Simulation summary

* monoclinic Mg₃Bi₂S₂Cl₈ [No. 12]: SevenNet-l3i5+D3(BJ) (machine-learned potential) bulk modulus K 31 GPa
* rhombohedral Mg₄Hg₃S₆Se [No. 160]: PET-OMat-S (machine-learned potential) bulk modulus K 51 GPa
* tetragonal Fe₂Co [No. 139]: DFT (PBEsol) bulk modulus K 218 GPa
* tetragonal TiFeBC [No. 129]: MACE-MPA-0 (machine-learned potential) (remark: not the ground state) bulk modulus K 212 GPa
* rhombohedral Li₃MoO₃H₃ [No. 146]: PET-OMAD-S (machine-learned potential) bulk modulus K 47 GPa
* tetragonal Ca₂LuNi₇P₃ [No. 119]: DFT (r2SCAN) bulk modulus K 132 GPa
* hexagonal Mn₄C₂PSe [No. 187]: MACE-MPA-0 (machine-learned potential) bulk modulus K 89 GPa
* tetragonal Mo₈Ir [No. 139]: PET-OMat-S (machine-learned potential) bulk modulus K 249 GPa
* hexagonal Zr₂CoAs₂ [No. 194]: PET-OMat-S (machine-learned potential) bulk modulus K 127 GPa
* CuInSn [F-43m]: PET-MAD-S 1.6 (machine-learned potential) bulk modulus K 64 GPa
* trigonal ordered MgS₀.₂₅Te₀.₇₅ [No. 156]: DFT (PBEsol) bulk modulus K 39 GPa
* tetragonal Mn₄FePtNi₄ [No. 83]: DFT (PBEsol) bulk modulus K 174 GPa